Computed values

| crystal | case | theory | remark | F 1s binding energy (referenced to the vacuum level of the adsorbate-free surface, calibrated to one measured line) [eV] |
|---|---|---|---|---|
| aminated (001) surface of monoclinic HfO2 with 3.8 bridging NH2 and 3.8 bridging OH groups per nm² | F atom (in F5W; bonded to W, and to Hf of the surface) of reacted WF6 (split into F5H2NW (with NH2 from the slab, on Hf and O) and F (on Hf)), surface coverage 0.95 nm⁻² | r2SCAN ΔSCF on r2SCAN+rVV10 geometries | its lab check passed, but had no case like this; the surface is metastable, as it has a lower form; other products may be lower | 689.30 |